Calculated properties

PBEsol+DMFT predicts that Mo substituting for Sn in fluorite-type PtSn2 (Fm-3m) (1 in 16) has a largest paramagnetic-state d-shell local moment at long times of 1.033 μB and a largest instantaneous d-electron local moment of 2.128 μB.
SevenNet-l3i5+D3(BJ) (machine-learned potential) predicts that Sc2Se3 (R-3c, No. 167) has a single-crystal elastic constant C44 of 27.38 GPa, a highest Γ-point phonon frequency of the simulation cell of 289.0 cm^-1, a Hill-averaged Poisson ratio of 0.354, a v_L (polycrystal) of 4.788 km s⁻¹, a transverse acoustic velocity v_T in polycrystalline form of 2.278 km s⁻¹ and a Debye temperature (elastic) of 265.4 K.
r2SCAN predicts that substitutional Cd on the Ga site in SrMgZnGa2 (I-4m2, No. 119) (1 out of 10) has a DOS within ~0.4 eV of E_F of 0.414 states/eV per atom.
HSE06 predicts that CuZnBi (F-43m, No. 216) (remark: doubtful: it includes the strain energy of another functional's geometry) has a formation energy from the elements of 0.1 eV per atom.
r²SCAN+SOC gives the (100) surface of LaZnAl (Pnma) (11.5 Å film) (remark: doubtful: it includes the strain energy of another functional's geometry) a surface energy γ of 1.3 J/m².
r2SCAN gives substitutional In on the Al site in Ta2NiAl3 (R-3m, No. 166) (1 out of 12) a DOS within ~0.4 eV of E_F of 0.513 states/eV per atom.
HSE06 gives substitutional Ta on the Ge site in pyrite-type GeN2 (1 out of 8) a calculated largest eigenvalue gap in the neighborhood of the Fermi level of 0.839 eV, a total spin moment m_s of the cell of 1 μB and a largest atomic spin magnetic moment of 0.484 μB.
HSE06 gives a neutral missing Zn atom (8-fold site) in Y3Zn9Al2 (C2/m, No. 12) (28-atom supercell) a DOS within ~0.4 eV of E_F of 0.418 states/eV per atom.
HSE06+D3(BJ) predicts that substitutional Cu on the Mo site in 2H-MoS2 (Cu doping level: 12.5%) (remark: doubtful: the moment doesn't fit the electron count, so bands are partly filled on this k-mesh) has a calculated electronic gap between occupied and empty levels of 0.000 eV, a total spin moment m_s of the cell of 2.5 μB and a largest atomic spin magnetic moment of 0.326 μB.
SevenNet-0 (machine-learned potential) gives substitutional Bi on the Ge site (4-fold site) in Y2Pd4GaGe3 (C222, No. 21) (1 out of 9) a substitution energy E_sub of 0.7 eV.
vdW-DF-C09 predicts that Ga8Al2N4As5P (Pm, No. 6) (remark: doubtful: it includes the strain energy of another functional's geometry) has a mixing energy relative to Ga4AlN2P3 and Ga4AlN2As3 in the R3m structure of 3.312 meV/atom.
MS1 gives a neutral missing As atom in CsH6AsC2Se2 (C2/c, No. 15) (48-atom supercell) a total spin moment m_s of the cell of 1 μB and a largest atomic spin magnetic moment of 0.289 μB.